Calculated properties

r²SCAN+rVV10 predicts that rhombohedral LiMgBr₃ in R3̄ has a Raman shift of the strongest line above 50 cm⁻¹ of 147 cm⁻¹, an absolute Raman efficiency of the dominant line at wavenumbers greater than 50 cm⁻¹ of 64.5 10⁻⁹ per cm and steradian, a total Raman dS/dΩ (non-LO modes with ω > 50 cm⁻¹) of 85.9 10⁻⁹ per cm and steradian, a fraction of the total integrated Raman intensity in the strongest peak of 75 % and a maximum phonon frequency ω_max at the Gamma point (no NAC) of 308 cm⁻¹. r2SCAN predicts that orthorhombic CaLa(O₂)₂F in Pnma has a Raman shift of the strongest line above 50 cm⁻¹ of 882 cm⁻¹, an absolute Raman efficiency of the dominant line at wavenumbers greater than 50 cm⁻¹ of 131.1 10⁻⁹ per cm and steradian, a total Raman dS/dΩ (non-LO modes with ω > 50 cm⁻¹) of 399.4 10⁻⁹ per cm and steradian, a fraction of the total integrated Raman intensity in the strongest peak of 33 % and a maximum phonon frequency ω_max at the Gamma point (no NAC) of 888 cm⁻¹. r²SCAN+rVV10 gives InSbS3 in Pnma (remark: with a line 69% as strong at 52 cm⁻¹) a Raman shift of the strongest line above 50 cm⁻¹ of 288 cm⁻¹. r2SCAN predicts that VBO4 in I-4 has a Raman shift of the strongest line above 50 cm⁻¹ of 1066 cm⁻¹, an absolute Raman efficiency of the dominant line at wavenumbers greater than 50 cm⁻¹ of 582.9 10⁻⁹ per cm and steradian, a total Raman dS/dΩ (non-LO modes with ω > 50 cm⁻¹) of 1153.0 10⁻⁹ per cm and steradian, a fraction of the total integrated Raman intensity in the strongest peak of 51 % and a maximum phonon frequency ω_max at the Gamma point (no NAC) of 1066 cm⁻¹. r2SCAN predicts that monoclinic Sr₂Ca₂Dy₂NiAl₂O₁₁ in C2/m (remark: with a line 90% as strong at 779 cm⁻¹) has a Raman shift of the strongest line above 50 cm⁻¹ of 583 cm⁻¹.